First-principles data

a pair of neutral He and Fe atoms in vacuum (lowest potential curve found, separated-atom asymptote set to zero) was studied in scalar-relativistic Hartree-Fock (remark: not checked against measurements), where its interaction energy at a separation of 2 Å equals 0.841 eV, its interaction energy at a separation of 2.2 Å equals 0.573 eV, its interaction energy at a separation of 2.4 Å equals 0.386 eV, its interaction energy at a separation of 2.6 Å equals 0.256 eV, its interaction energy at a separation of 2.8 Å equals 0.168 eV and its interaction energy at a separation of 3 Å equals 0.109 eV.
Within scalar-relativistic ωB97M-V, a pair of neutral He and Y atoms in vacuum (lowest potential curve found, separated-atom asymptote set to zero) (remark: not checked against measurements) is found to have an interaction energy at a separation of 0.3 Å of 706.1 eV, an interaction energy at a separation of 0.35 Å of 511.2 eV, an interaction energy at a separation of 0.4 Å of 377.7 eV, an interaction energy at a separation of 0.45 Å of 281.9 eV, an interaction energy at a separation of 0.5 Å of 212.3 eV and an interaction energy at a separation of 0.6 Å of 125.0 eV.